{"formula": "Zr2MnFeRu4", "sg": "I4/mmm", "xc": "DFT-PBEsol", "compression modulus [GPa]": 208}
{"formula": "CaPdAu4", "sg": "#216", "xc": "PET-OMAD-S (machine-learned potential)", "aggregate compressional wave velocity VP [km/s]": 3.627, "transverse wave speed cT in a polycrystalline solid [km/s]": 1.753, "elastic Debye temperature θD [K]": 221.0}
{"formula": "Ag4InBi3Sb4", "sg": "#6", "xc": "DFT-PBEsol", "volume [A^3/atom]": 24.1}
{"formula": "MnPb2", "sg": "#140", "xc": "N12", "remark": "not the ground state", "volume [A^3/atom]": 22.1}
{"formula": "aluminum monoxycarbide", "sg": "#115", "case": "+4.5% biaxial strain in the (001) plane", "xc": "DFT-HSE06", "theoretical minimum direct energy gap [eV]": 2.708}
{"formula": "chalcopyrite ZnSnP2", "sg": "I-42d", "xc": "PET-OMat-S (machine-learned potential)", "volume [A^3/atom]": 23.2}
{"formula": "MgGeS2", "sg": "#186", "xc": "r²SCAN+rVV10+SOC", "average electron effective mass [mₑ]": 0.41}
{"formula": "Cu2Hg2Ga2TeS5", "sg": "#1", "xc": "mTASK", "theoretical minimum direct energy gap [eV]": 0.352}
{"formula": "SrZn2P4", "sg": "#139", "xc": "DFT-PBEsol", "remark": "without LO-TO splitting", "top zone-centre optical mode [cm⁻¹]": 404}
{"formula": "D019 MoCo3", "xc": "PBEsol+SOC", "total magnetic moment per atom [Bohr magnetons per atom]": 0.23}
{"formula": "Cd3Se2Te", "sg": "#156", "xc": "DFT-PBEsol", "formation energy per atom [eV/atom]": -0.49}
{"formula": "CaPb3F8", "sg": "Pm-3m", "xc": "DFT-PBEsol", "compression modulus [GPa]": 79}
{"formula": "Pb3SnSeTe3", "sg": "P4/mmm", "xc": "GAM", "Voigt–Reuss–Hill shear modulus [GPa]": 19.94, "Young's modulus (Voigt–Reuss–Hill average) [GPa]": 49.41, "elastic constant C11 [GPa]": 58.66, "elastic constant C12 [GPa]": 28.22, "elastic constant C13 [GPa]": 8.93}
{"formula": "ScLu2AlO6", "sg": "C2/m", "xc": "DFT-PBEsol", "compression modulus [GPa]": 183}
{"formula": "BaNiPF", "sg": "P4/nmm", "case": "+1.6% biaxial strain in the (001) plane, other dimensions held", "xc": "BEEF-vdW", "DOS within ~0.2 eV of EF [states/eV per atom]": 0.426, "E_strained − E_unstrained [meV atom⁻¹]": 3.421, "average in-plane stress (tensile positive) [GPa]": 2.119}
{"formula": "Mg5TeSe4", "sg": "#71", "xc": "DFT-r2SCAN", "εs": 21.4}
{"formula": "Zr2N", "sg": "#141", "case": "+1.5% biaxial strain in the (001) plane", "xc": "DFT-r2SCAN", "theoretical band gap [eV]": 0.00}
{"formula": "ZrTiSi", "sg": "#129", "xc": "DFT-PBEsol", "compression modulus [GPa]": 142}
{"formula": "Y2NiGa", "sg": "P4/mmm", "xc": "HISS", "DOS within ~0.2 eV of EF [states/eV per atom]": 0.400}
{"formula": "IrRu", "sg": "#141", "xc": "DFT-PBEsol", "(ρλ)_ab [10⁻¹⁶ Ω m²]": 4.004, "ρ0 × λ (∥ c) [10⁻¹⁶ Ω m²]": 4.250}
{"formula": "Hf3TiO8", "sg": "Immm", "case": "on the lattice of Hf3SiO8", "xc": "DD-r²SCANH", "theoretical band gap [eV]": 5.11}
{"formula": "Hf2TaIn", "sg": "P4/mmm", "xc": "DFT-PBEsol", "elastic constant C13 [GPa]": 100.5, "elastic constant C33 [GPa]": 143.4, "elastic constant C44 [GPa]": 87.13, "polarization-averaged intraband plasma energy [eV]": 4.463, "unscreened plasma energy in the basal plane [eV]": 4.999, "intraband plasma frequency ωp (E ∥ c) [eV]": 3.126}
{"formula": "Ti3Mn2Fe", "sg": "#123", "case": "-3% biaxial strain in the (001) plane", "xc": "DFT-PBEsol", "total magnetic moment per atom [Bohr magnetons per atom]": 0.00}
{"formula": "Rb2PbF2Cl2", "sg": "#139", "xc": "DFT-HSE06", "lowest optical phonon frequency at Γ (imaginary shown as negative) [cm⁻¹]": -45.03}